| compound | space group | system | method | remark | result |
|---|---|---|---|---|---|
| rhodium aluminide | #221 | magnesium impurity atoms dissolved, rich limits set by the pure elements or spontaneous vacancies, ignoring other compounds | PBEsol on r2SCAN geometries | the same calculation in r2SCAN missed its lab check | activation energy for Al-vacancy-mediated diffusion at equilibrium under Rh-rich conditions, referenced to the most stable site 2.26 eV; activation energy for Al-vacancy-mediated diffusion at equilibrium under Al-rich conditions, referenced to the most stable site 4.19 eV |
| niobium trialuminide | #139 | rhenium impurity atoms dissolved, rich limits set by the pure elements or spontaneous vacancies, ignoring other compounds | RPBE on r2SCAN geometries | the same calculation in r2SCAN missed its lab check; this route is in doubt | activation energy for Al-vacancy-mediated diffusion at equilibrium under Nb-rich conditions, referenced to the most stable site 2.44 eV; activation energy for Al-vacancy-mediated diffusion at equilibrium under Al-rich conditions, referenced to the most stable site 5.23 eV |
| Al<sub>3</sub>Ni<sub>2</sub> | #164 | antimony impurity atoms dissolved, rich limits set by the pure elements or spontaneous vacancies, ignoring other compounds | optB86b-vdW on r2SCAN geometries | the same calculation in r2SCAN missed its lab check; this route is in doubt | activation energy for Al-vacancy-mediated diffusion at equilibrium under Ni-rich conditions, referenced to the most stable site 2.41 eV; activation energy for Al-vacancy-mediated diffusion at equilibrium under Al-rich conditions, referenced to the most stable site 3.44 eV |